Calculated properties

optB88-vdW//rev-vdW-DF2 predicts that the reaction Ni(tmeda)Cl2* → Ni(tmeda)Cl* + Cl* on Al/Ni-terminated NiAl(110) precovered with 6.1 Cl per nm² (1.64 nm² cell, tmeda: tetramethylethylenediamine) (remark: the same calculation in rev-vdW-DF2 missed its lab check on clean surfaces' barriers; the barrier may be too high, as the path starts above the reactants' lowest state; the layer rearranges into a higher form than its reference, and a lower one may exist; the search may have missed a lower arrangement of the layer; no saddle was found on the path) has an energy of the proposed path's top above the adsorbed reactant of 0.66 eV and an energy of the proposed path's top less that on the clean surface, both relative to the gas of 0.08 eV.